At the r²SCAN+rVV10 level, C16H17ClN4OS (P-1) shows an electric field gradient (EFG) Vzz at oxygen nuclei of -15.4 ×10²¹ V/m², a ηQ(O) of 0.04, a magnitude of CQ(O) of 9.55 MHz, a position of the highest-frequency peak in the oxygen NQR spectrum of 2.86 MHz, an electric field gradient (EFG) Vzz at sulfur nuclei of -23.3 ×10²¹ V/m² and a ηQ(S) of 0.80.